Computed values

At the r2SCAN+rVV10 level, trigonal GeTiS2Te2 (#164) shows a cell volume per atom of 23.2 Å³ per atom.
At the SevenNet-0 (machine-learned potential) level, Sn3AsO4F3 (R3) shows a lowest ω_opt(Γ) (< 0 if imaginary) of 49.08 cm-1.
According to DFT (r2SCAN), W4CuAgGa2 (Pm) (+3% biaxial strain in the (001) plane) has a cell volume per atom of 15.9 Å³ per atom.
According to MEAM (force field), orthorhombic Fe3Mn (#51) has a bulk modulus B of 157 GPa.